a polycrystalline bcc W interconnect line with a 0.5 nm nonconducting liner (trench twice as deep as wide, 295 K, diffuse walls, grains as long as the conductor is wide) was studied in r2SCAN + a Boltzmann-Landauer line model (remark: not checked against measurements; some of the line model's inputs missed their lab checks; the comparison may favor copper), where its resistance relative to Cu (2 nm liner) for a 10 nm wide trench equals 1.52, its resistance relative to Cu (2 nm liner) for a 20 nm wide trench equals 2.34 and its resistance relative to Cu (2 nm liner) for a 50 nm wide trench equals 2.81.